DFT results

crystal	space group	system	functional	result
Fe₂PtNi	No. 65	biaxial ε_∥ = -3%, (010) plane	MACE-MPA-0 (machine-learned potential)	energy difference ΔE with respect to the unstrained lattice 18.23 meV/atom; ⟨σ_∥⟩ (tension positive) -8.322 GPa
Sc₂GaN₃	No. 164	biaxial ε_∥ = +0.5%, (0001) plane	PET-OMAD-S (machine-learned potential)	energy difference ΔE with respect to the unstrained lattice 0.757 meV/atom; ⟨σ_∥⟩ (tension positive) 2.286 GPa
anatase-type SnO2	I41/amd	+2% uniaxial strain along [001]	PBE+D3	energy difference ΔE with respect to the unstrained lattice 2.037 meV/atom; tension-positive uniaxial stress 2.420 GPa
Ta₄VCN₄	No. 8	[001] axis strained by +3%, remaining dimensions unchanged	PET-MAD-S 1.6 (machine-learned potential)	energy difference ΔE with respect to the unstrained lattice 15.54 meV/atom; tension-positive uniaxial stress 15.02 GPa
Ru₂IrAg	No. 25	biaxial ε_∥ = -1%, (001) plane	PET-OMAD-S (machine-learned potential)	energy difference ΔE with respect to the unstrained lattice 4.005 meV/atom; ⟨σ_∥⟩ (tension positive) -4.626 GPa
trigonal tellurium	No. 152	shear strain of +2.25% between the [11̄00] and [112̄0] directions	PET-MAD-S 1.6+D3(BJ) (machine-learned potential)	energy difference ΔE with respect to the unstrained lattice 0.570 meV/atom; shearing stress 0.206 GPa
GaAl3O6	R3	+0.8% biaxial strain in the (0001) plane	CHGNet 0.3.0 (machine-learned potential)	energy difference ΔE with respect to the unstrained lattice 1.529 meV/atom; ⟨σ_∥⟩ (tension positive) 3.367 GPa
BaSrTi2O6	P4/mmm	+1.2% biaxial strain in the (100) plane	rigid-ion Morse (force field)	energy difference ΔE with respect to the unstrained lattice 2.419 meV/atom; ⟨σ_∥⟩ (tension positive) 2.554 GPa